Task: estimate the r2SCAN ΔSCF on HSE06 geometries result for a Si atom (bonded to 4 O at 1.57 to 1.82 Å; 2.7 Å from the defect's centre; 5.3 Å into the amorphous SiO2 from the interface) at an O vacancy (charge +2; 4.3 Å into the amorphous SiO2 from the interface) in a stack of SiO2 on GaN(1-100) (remark: atoms' shifts narrowly missed their lab check; one small model of the interface; the frozen core made Si's shifts 12% too large in test molecules; not converged with the cell's size).
Answer: ΔBE(Si 2p) vs. the interior mean of defect-free amorphous SiO₂ 2.12 eV